zinc blende gallium(III) phosphide [F-43m], gallium-on-phosphorus antisite, charge +1, spin 3/2, about Td symmetry, nucleus: P with 4 Ga at 2.34 to 2.37 Å, 3.88 Å from the atom with the most spin, mean of 12 alike by PBEsol on HSE06 geometries (remark: the ground state is unsure; the isotropic part lacks core polarization; in a test radical the isotropic part was over 25% off the all-electron value) → isotropic hfcc a(³¹P) 16.2 MHz, ³¹P anisotropic hyperfine coupling constant b (A∥ = a + 2b) 6.89 MHz